## sinoite (disilicon dinitride oxide), point defect Sb_Si, charge 0, spin 1/2, about C1 symmetry, nucleus: Si with 1 O at 1.64 Å and 3 N at 1.71 to 1.73 Å, 3.09 Å from the atom with the most spin
hybrid DFT (HSE06) results
remark: the isotropic part lacks core polarization
²⁹Si HFC Axx (principal value of smallest magnitude): 8.26 MHz
²⁹Si hyperfine parameter A2 (principal values ordered by magnitude): 10.8 MHz
silicon-29 hyperfine interaction along the principal axis of strongest coupling: 11.2 MHz

## zinc-blende Si0.5Ge0.5 [F-43m], Va_Si–P_Ge pair, an ordered alloy, charge 0, spin 1/2, about Cs symmetry, nucleus: Si with 4 Ge at 2.39 to 2.41 Å, 2.4 Å from the atom with the most spin, mean of 2 alike
hybrid DFT (HSE06) results
remark: the isotropic part lacks core polarization
²⁹Si HFC Axx (principal value of smallest magnitude): -3.49 MHz
²⁹Si hyperfine parameter A2 (principal values ordered by magnitude): -5.77 MHz
silicon-29 hyperfine interaction along the principal axis of strongest coupling: -17.4 MHz

## diamond cubic silicon, Si_i–B_Si pair, charge 0, spin 1/2, about Cs symmetry, nucleus: Si with 4 Si at 2.32 to 2.38 Å, 4.58 Å from the atom with the most spin
hybrid DFT (HSE06) results
remark: this charge is never the stable one; rough, as it's sensitive to the k-mesh; the isotropic part lacks core polarization
²⁹Si HFC Axx (principal value of smallest magnitude): -0.17 MHz
²⁹Si hyperfine parameter A2 (principal values ordered by magnitude): -1.15 MHz
silicon-29 hyperfine interaction along the principal axis of strongest coupling: -9.23 MHz

## beta-silicon nitride [P6_3/m], Va_N–C_Si pair, charge -2, spin 1/2, on the N site with 3 Si at a mean 1.74 Å, about C1 symmetry, nucleus: Si with 3 N at 1.80 to 2.03 Å and 1 C at 1.97 Å, 1.97 Å from the atom with the most spin
hybrid DFT (HSE06) results
remark: the isotropic part lacks core polarization
²⁹Si HFC Axx (principal value of smallest magnitude): -25.5 MHz
²⁹Si hyperfine parameter A2 (principal values ordered by magnitude): -29.3 MHz
silicon-29 hyperfine interaction along the principal axis of strongest coupling: -32.1 MHz

## alpha-quartz SiO2 [P3221], Y on Si's site, charge +1, spin 1, about C1 symmetry, nucleus: Si with 4 O at 1.60 to 1.66 Å, 1.66 Å from the atom with the most spin
hybrid DFT (HSE06) results
remark: a lower, rearranged state exists; the isotropic part lacks core polarization
²⁹Si HFC Axx (principal value of smallest magnitude): 17.5 MHz
²⁹Si hyperfine parameter A2 (principal values ordered by magnitude): 18.2 MHz
silicon-29 hyperfine interaction along the principal axis of strongest coupling: 19.8 MHz

## 4H-SiC [P63mc], Si on C's site next to a vacancy of C, 4H polytype, charge -1, spin 1/2, on the quasi-cubic site of C and the quasi-cubic site of C, about C1 symmetry, nucleus: Si with 4 Si at 2.17 to 2.22 Å, part of the defect, 3.35 Å from the atom with the most spin
hybrid DFT (HSE06) results
remark: the isotropic part lacks core polarization
²⁹Si HFC Axx (principal value of smallest magnitude): 3.44 MHz
²⁹Si hyperfine parameter A2 (principal values ordered by magnitude): 3.56 MHz
silicon-29 hyperfine interaction along the principal axis of strongest coupling: 5.01 MHz

## corundum (alumina), H_i–Si_Al pair, charge -1, spin 1/2, about C3 symmetry, nucleus: Si with 1 H at 1.41 Å and 3 O at 1.80 Å, part of the defect and with the most spin
hybrid DFT (HSE06) results
remark: the isotropic part lacks core polarization
²⁹Si HFC Axx (principal value of smallest magnitude): -2110 MHz
²⁹Si hyperfine parameter A2 (principal values ordered by magnitude): -2110 MHz
silicon-29 hyperfine interaction along the principal axis of strongest coupling: -2271 MHz